{"formula": "La2FeIr4Pb3", "sg": "P-4m2", "xc": "DFT-HSE06", "volume [Å³ per atom]": 22.0}
{"formula": "Cs2CaMn2Te4", "sg": "C2/m", "case": "+1.6% (010) biaxial strain", "xc": "DFT-r2SCAN", "magnetic moment per atom [μB/atom]": 0.00}